First-principles data

## Ga7InS3Se5 (space group P3m1), P = 1.5 GPa
r²SCAN+D3(BJ) results
harmonic mean of the directional hole effective masses: 0.342 m_e

## C5H4N2Se2 (space group P21/m), +1% biaxial strain parallel to (010)
r²SCAN+D3(BJ) results
volume: 12 Å³ per atom